r2SCAN-D4//ωB97X-D3(BJ) gives the gas-phase dissociative electron attachment e⁻ + nPrSH → nPr + SH⁻ (parent molecule: 1-propanethiol) (remark: not checked against measurements) an Eth (thermochemical, 0 K) of 0.69 eV. PBE0-D3(BJ)//ωB97X-D3(BJ) gives the OH⁻ + AlH fragmentation channel in DEA to gaseous AlH(OH) (remark: not checked against measurements) an Eth (thermochemical, 0 K) of 2.45 eV. ωB97M-V//ωB97X-D3(BJ) predicts that the dissociative attachment process e + MgCl(NH₂) → Cl⁻ + Mg(NH₂) in the gas phase (remark: not checked against measurements) has an Eth (thermochemical, 0 K) of 1.35 eV. ωB97M-V//ωB97X-D3(BJ) gives the gas-phase dissociative electron attachment e⁻ + BH2Me → BHMe⁻ + H (remark: not checked against measurements) an Eth (thermochemical, 0 K) of 4.42 eV. CCSD(T)//ωB97X-D3(BJ) gives the gas-phase dissociative electron attachment e⁻ + CF3OCF=CF2 → CF3O + C2F3⁻ (parent molecule: perfluoro(methyl vinyl ether)) (remark: not checked against measurements) an Eth (thermochemical, 0 K) of 2.42 eV. r2SCAN-D4//ωB97X-D3(BJ) gives the gas-phase EI fragmentation pathway BCl₂(OSiH₃) + e⁻ → BCl(OSiH₃) + Cl⁺ + 2e⁻ (remark: not checked against measurements) an Eth (thermochemical, 0 K) of 18.03 eV. CCSD(T)//ωB97X-D3(BJ) predicts that the gas-phase dissociative ionization e⁻ + SiEtCl → SiEt + Cl⁺ + 2 e⁻ (remark: not checked against measurements) has an Eth (thermochemical, 0 K) of 17.41 eV. ωB97M-V//ωB97X-D3(BJ) predicts that the gas-phase dissociative electron attachment e⁻ + GeMe3(NHtBu) → GeMe2(NHtBu)⁻ + CH3 (remark: not checked against measurements) has an Eth (thermochemical, 0 K) of 1.97 eV.